Calculated properties

## FrMgCoF6 (francium magnesium cobalt fluoride) (Imma, #74)
r²SCAN+U shifted to the HSE06 gap results
refractive index in the long-wavelength limit: 1.55
high-frequency dielectric constant: 2.39
589 nm refractive index: 1.56
double refraction at long wavelengths: 0.017
Δn(589 nm): 0.020
Abbe coefficient: 38